Compound	Symmetry	System	Theory	Result
Ta<sub>4</sub>Mo<sub>5</sub>	I4/mmm	-	r2SCAN+SOC	mean density of states in a window of roughly ±0.2 eV centred on E<sub>F</sub> 0.590 states/eV per atom
Ag<sub>2</sub>Al<sub>2</sub>SSe<sub>3</sub>	C2	-	GW (G0W0@r2SCAN)	calculated band-gap energy 2.64 eV
Pt<sub>4</sub>Se<sub>3</sub>SO<sub>16</sub>	Imm2	-	DFT (PBEsol)	volume 11.7 Å³ per atom
YScAl<sub>2</sub>N<sub>4</sub>	P2/m	neutral scandium-on-aluminum antisite defect (site 2 of 2), 32-atom cell	vdW-DF2	calculated largest E<sub>g</sub> near the Fermi energy 0.668 eV; calculated energy gap between occupied and unoccupied states 0.668 eV